crystal & space group & case & method & remark & result \\
\hline
(010) Hg$_{2}$Cd$_{2}$STe$_{3}$ surface & Cm, #8 & t$_{film}$ = 6.7 Å & hybrid DFT (HSE06) & - & theoretical band gap 1.7 eV \\
Al$_{5}$Rh$_{4}$Ta & P4/mmm, #123 & - & DFT (r2SCAN) & - & lattice constant a 2.953 Å; lattice constant c 15.89 Å \\
(010) Al$_{4}$Cu$_{5}$Co surface & C2/m, #12 & t$_{film}$ = 7.9 Å & hybrid DFT (HSE06) & - & theoretical band gap 0.0 eV \\
ZrScSr$_{2}$O$_{6}$ & P2$_{1}$/c, #14 & - & AM05 & - & density of states within about 0.4 eV of the Fermi level 0.872 states/eV per atom \\
Sc$_{4}$CBiPb & Cmcm, #63 & - & N12 & doubtful: it includes the strain energy of another functional's geometry & energy of mixing from Sc4CPb2 and Sc4CBi2 in the I4/mmm structure -8.156 meV/atom \\
Cd$_{4}$Mg$_{3}$S$_{4}$Se$_{3}$ & P1, #1 & Bi replacing S (Bi$_{S}$) (next to 1 Cd and 3 Mg), 1 out of 8 & DFT (r2SCAN) & - & net spin moment of the cell 0.999 μB; largest spin moment on one atom 0.338 μB \\
(11$\bar{2}$0) Pd$_{2}$PtTe$_{6}$ surface & R$\bar{3}$, #148 & t$_{film}$ = 10.5 Å & DFT (r2SCAN) & - & work function 5.0 eV \\
AuCuSi2 & P2/m & neutral Au-on-Si antisite, 32-atom cell & DFT (r2SCAN) & - & density of states within about 0.4 eV of the Fermi level 0.221 states/eV per atom \\
NbCrSr$_{2}$O$_{6}$ & C2/m, #12 & F replacing O (F$_{O}$) (5-fold site), 1 out of 18 & r2SCAN+rVV10 & not the ground state; doubtful: it includes the strain energy of another functional's geometry & substitution energy 0.4 eV \\
(100) Au$_{2}$ScY$_{2}$ surface & P4/mbm, #127 & t$_{film}$ = 11.9 Å & hybrid DFT (HSE06) & - & theoretical band gap 0.0 eV \\
Pt8Pd & I4/mmm & (110) surface, 17.6 Å film & r2SCAN+SOC & - & density of states within about 0.2 eV of the Fermi level 1.589 states/eV per atom \\
MgP$_{2}$ & Pna2$_{1}$, #33 & - & DFT (r2SCAN) & - & bulk modulus 60 GPa \\
uranium tetraaluminide (UAl$_{4}$) & Imma, #74 & (100)-oriented surface, t$_{film}$ = 6.5 Å & DFT-PBEsol & not the ground state & work function 3.8 eV \\
ordered SnSe$_{0.25}$Te$_{0.75}$ & Cmmm, #65 & - & DFT (r2SCAN) & - & lattice constant a 8.863 Å; lattice constant b 12.58 Å; lattice constant c 4.445 Å \\
Zr3IrNi2Zn3 & P-62m & (10-10) surface, 18.3 Å film & vdW-DF2 & - & theoretical band gap 0.0 eV \\
(11$\bar{2}$0) SnHgSe surface & P3m1, #156 & t$_{film}$ = 8.3 Å & DFT-PBEsol & - & electron affinity 4.1 eV \\